r²SCAN gives C<sub>2</sub>NbV [R-3m] a cell parameter a of 3.069 Å and a cell parameter along the c axis of 14.89 Å.

RPBE gives Ge<sub>3</sub>SSe<sub>3</sub>Sn<sub>3</sub>Te<sub>2</sub> [Amm2] (remark: doubtful: it includes the strain energy of another functional's geometry) a mixing enthalpy with respect to Amm2 SnGeSeTe and Amm2 SnGeSeS of 8.624 meV atom⁻¹.

optB88-vdW gives tungsten mononitride [P6<sub>3</sub>/mmc] a DOS within ~0.4 eV of E<sub>F</sub> of 0.351 states/eV per atom.

PBEsol+SOC predicts that a (0001)-oriented alpha-quartz germanium dioxide surface (17.1 Å thick film) has an E<sub>vac</sub> − E<sub>VBM</sub> of 8.35 eV.

GGA-PBEsol predicts that SiGe2N4 [Imma] has an average bond length from Ge to its 4 closest atoms of 1.924 Å.

DFT-LDA gives the (110) surface of Li2SiO3 [Cmc21] (9.2 Å film) an E<sub>vac</sub> − E<sub>VBM</sub> of 7.12 eV.

r²SCAN predicts that a neutral sulfur vacancy defect (site 1 of 5) in MoS<sub>5</sub>TeW<sub>2</sub> [Cm] (supercell size: 27 atoms, reference: pure elements) (remark: doubtful: it includes the strain energy of another functional's geometry) has a formation enthalpy of 2.94 eV.

DFT-LDA gives Hf<sub>3</sub>Ni<sub>2</sub>Si<sub>3</sub> [Cmcm] a DOS within ~0.4 eV of E<sub>F</sub> of 0.484 states/eV per atom.

r²SCAN gives KPt<sub>2</sub>Se<sub>3</sub> [R-3m] a theoretical maximum bandgap in the neighbourhood of the Fermi energy of 1.093 eV and a theoretical E<sub>gap</sub> (HOMO-LUMO) of 1.093 eV.

r2SCAN+D3(BJ) predicts that substitutional nitrogen on the sulfur site (next to 3 Hf) in HfNbS<sub>4</sub> [P-3m1] (N doping level: 6.25%) has a DOS within ~0.4 eV of E<sub>F</sub> of 0.375 states/eV per atom.

r²SCAN predicts that substitutional germanium on the silicon site in Ir<sub>2</sub>Si<sub>2</sub>Y [I4/mmm] (sublattice concentration 1/10) has a DOS within ~0.4 eV of E<sub>F</sub> of 0.294 states/eV per atom.

r2SCAN+D3(BJ) gives a sheet of In4Se3S [Cm] (1 layer) a cleavage energy E<sub>cl</sub> of 0.25 J/m².

r²SCAN predicts that a (110)-oriented S<sub>4</sub>V<sub>5</sub> surface [I4/m] (18.8 Å thick film) has a DOS within ~0.2 eV of E<sub>F</sub> of 0.734 states/eV per atom.

GGA-PBEsol gives the (11-20) surface of Ga13C2 [R-3m] (7.6 Å film) a WF of 4.14 eV.

PBEsol+D3 gives a 2D slab of Se<sub>2</sub>SnZn [R3m] (thickness 1 layer) (remark: doubtful) a conduction band minimum below the vacuum level of 3.94 eV.

PET-OMat-S (machine-learned potential) predicts that a (11-20)-oriented lithium antimonide surface [P6<sub>3</sub>/mmc] (4.6 Å thick film) has a surface formation energy of 0.45 J/m².